First-principles data

Calculations on MnCoNi6 (space group P4/mmm, tetragonal) with DFT-PBEsol yield a net moment of 1.09 μB per atom.
Calculations on TiBiSc2O6 (space group R3) with LAK yield a net moment of 0.10 μB per atom.
With PBE+U, we obtain for rutile MnF2 (remark: not the ground state) a net moment of 1.67 μB per atom.
Calculations on Nb4VSe8 (space group P6_3/mmc, hexagonal) with DFT-r2SCAN yield a net moment of 0.14 μB per atom.